A Zn atom (bonded to 4 O; 3.31 Å from the defect) at an O vacancy with one H 3.4 Å away (charge -1; as H on metal; the missing O was bonded to 3 In and 1 Zn; the metals nearest to the vacant site are In at 1.7 Å, Zn at 2.0 Å, Zn at 2.2 Å, Zn at 2.7 Å and Zn at 3.0 Å) in a-InZnO (In:Zn = 1:3) was studied in HSE06 on r2SCAN geometries (remark: such values missed their lab check; a learned potential made the glass; it may ionize in a larger cell; metals trap two of the electrons, and in HSE06 such forms are almost never as stable as charge +1), where its quadrupole coupling C_Q of ⁶⁷Zn equals 16.2 MHz.

Within PBEsol on r2SCAN geometries, Co incorporated on the Ir sublattice (Co_Ir) in iridium monosilicide (Pnma) (remark: not checked against measurements) is found to have a solution energy (against bulk Co and bulk Ir) of 0.32 eV.

Within r2SCAN+rVV10 on rescaled rev-vdW-DF2 geometries, a single scandium solute atom on a substitutional site 4.5 Å below the (111) surface of palladium (remark: the same calculation in rev-vdW-DF2 missed its lab check on pure metals) is found to have a substitution energy (Sc taken from solid Sc, Pd returned to solid Pd) of -3.94 eV.

Within DFT (r2SCAN), a Ga atom (bonded to 5 O; to 4 O without the defect; 3.58 Å from the defect) at interstitial H (charge -1; as H on metal; nearest metals Ga at 1.6 Å, In at 2.1 Å, Zn at 2.9 Å, Zn at 3.4 Å and Zn at 3.4 Å) in amorphous In-Ga-Zn oxide (In:Ga:Zn = 1:2:1) (remark: not checked against measurements; a learned potential made the glass; usually not the lowest form at this charge; includes a lasting rearrangement of the glass; without the cell's charged background, about 0.2 eV higher per unit of positive charge; with the core hole its sign may differ) is found to have an initial-state Ga 1s binding-energy shift (relative to its element's mean in the defect-free film) of -0.24 eV and an initial-state Ga 1s binding-energy shift (relative to the same atom without the defect) of -0.40 eV.

Within r2SCAN-D4/SMD//B3LYP-D4 with no outer waters, the equilibrium [Sb(OH)6]⁻ + C3H4O4 ⇌ [Sb(C3H2O4)(OH)4]⁻ + 2 H2O in aqueous solution (ligand, in any protonation state: malonate) (remark: not checked against measurements, and ωB97M-V/SMD's mean absolute error on binding constants is 9.3 log units) is found to have a log10 of the equilibrium constant at 25 °C of 6.3.

Within hybrid DFT (HSE06), Mg incorporated on the Al sublattice paired with Mg incorporated on the Al sublattice (Mg_Al–Mg_Al) in α-alumina (R-3c) (charge +1, spin 3/2, about C1 symmetry, nucleus: O with 4 Al at 1.87 to 2.04 Å, 2.49 Å from the atom with the most spin) (remark: the ground state is unsure) is found to have an isotropic ¹⁷O hyperfine coupling a of -6.48 MHz, an axial ¹⁷O hyperfine coupling b (A∥ = a + 2b) of -9.37 MHz, a quadrupole coupling eQVzz/h of ¹⁷O of -1.21 MHz, a field-gradient asymmetry η of 0.84, a net spin on the atom (in its Voronoi cell) of 0.163 electrons and a net s spin on the atom (in its PAW sphere) of 0.004 electrons.

HCN adsorbed on Ir(100) was studied in RPBE//rev-vdW-DF2 (remark: the same calculation in rev-vdW-DF2 missed its lab check on binding energies), where its harmonic free energy of adsorption at 10 Pa (200 °C) equals -0.21 eV, its harmonic free energy of adsorption at 10 Pa (300 °C) equals 0.05 eV and its harmonic free energy of adsorption at 10 Pa (400 °C) equals 0.31 eV.

Within DFT (PBEsol), the band of the umbrella of CH3 bonded to Si (one mode per cell) at the reacting site after the step SiMe3(NMe2) → SiMe3* + NMe2* on bare (110)-oriented Mo (1.1 nm² supercell) (remark: such values missed their lab check in r2SCAN+rVV10; the product may have lower forms) is found to have a harmonic wavenumber of 1171 cm-1.